At the DFT-r2SCAN level, dizinc stannate (P4_122, No. 91) shows an average Zn Bader charge of 1.34 e, an average Sn Bader charge of 2.53 e and an average O Bader charge of -1.30 e.
According to DFT-r2SCAN, barium zinc oxide (R-3m, No. 166) has a NN Zn–O separation of 1.74 Å and a NN Ba–O separation of 2.70 Å.
According to r2SCAN+rVV10, C6H8GdNO9S (P-1, No. 2) has a NN Gd–O separation of 2.34 Å.
At the DFT-r2SCAN level, Sc7NCl12 (R-3, No. 148) shows a relative change in magnetic moment per unit volumetric strain, (dM/M)/(dV/V) of 2.55 and an incompressibility K of 33.5 GPa.
At the DFT-r2SCAN level, Ga3Sn5 (Cmmm, No. 65) shows a reflectivity (450 nm) of 87 %, a reflectivity (550 nm) of 85 %, a reflectivity (633 nm) of 83 % and a reflectivity (650 nm) of 83 %.
At the DFT-r2SCAN level, Au5Sn7 (C2/m, No. 12) shows a bare Drude plasma energy of 5.43 eV, a minimum unscreened ħω_p over polarizations of 4.45 eV, an energy of the lowest plasmon mode of 11.16 eV, a Q_LSP (−ε′/ε″) at 633 nm of 1.2, an αs (opaque sample) of 19 % and a visible transmittance T_vis at a film thickness of 10 nm of 16 %.
At the DFT-r2SCAN level, HfTiNi2Ge4 (P4mm) shows a principal component of the electric field gradient at the hafnium site of -3.30 ×10²¹ V/m², a ηQ(Hf) of 0.00, an abs(CQ) for Hf of 269 MHz, a frequency of the uppermost Hf NQR line of 57.5 MHz, a principal component of the electric field gradient at the titanium site of -1.59 ×10²¹ V/m² and a ηQ(Ti) of 0.00.
According to r2SCAN+rVV10, Ba2SrAlO (P4/mmm, No. 123) has a NN Sr–O separation of 2.52 Å, a NN Ba–O separation of 2.76 Å and a NN Ba–Al separation of 3.73 Å.
At the r2SCAN+rVV10 shifted to the HSE06 gap level, C12H4F6 (C2/c, No. 15) shows an index of refraction at 589 nm along a principal axis tilted 54° from a of 1.57, a refractive index at 589 nm for light polarized along b of 1.82 and a refractive index at 589 nm at 33° to the c axis of 2.01.
At the r2SCAN+rVV10 level, TbSb3S6 (P2_1/m, No. 11) shows a b-axis electron effective mass of 0.34 mₑ, an electron effective mass along a direction 5° from [001] of 0.56 mₑ and an effective electron mass at 5° to the a* axis of 2.7 mₑ.
At the DFT-r2SCAN level, ordered Hf0.75Zr0.125Ti0.125 (Amm2, No. 38) shows a Drude plasma frequency of 3.79 eV, a r.m.s. Fermi speed of 4.29 ×10⁵ m/s, a λ × ρ0 of 15.2 ×10⁻¹⁶ Ω m², a minimum plasma frequency of 3.74 eV, a ħω_p (max) of 3.88 eV and a ρ0λ along the best axis of 13.4 ×10⁻¹⁶ Ω m².
At the DFT-r2SCAN level, YbHgF4 (P4/mmm, No. 123) shows a calculated bandgap energy of 0.00 eV.
According to DFT-r2SCAN, LiPaAsO (P4/nmm) has a reflectivity (450 nm) of 37 %, a reflectivity (550 nm) of 33 %, a reflectivity (633 nm) of 28 % and a reflectivity (650 nm) of 27 %.
At the DFT-r2SCAN level, Zr3Co2Rh (Cmmm, No. 65) shows an atomic volume of 17.0 Å3/atom.
At the DFT-r2SCAN level, germylpotassium (P2_1/m, No. 11) shows a conduction-band effective mass along the bc-plane normal of 0.38 mₑ, a b-axis electron effective mass of 0.68 mₑ and an electron effective mass along c of 1.4 mₑ.
At the DFT-r2SCAN level, Zr5Sn3Te (P6_3/mcm, No. 193) shows a (ρλ)_max (worst transport axis) of 49.9 ×10⁻¹⁶ Ω m².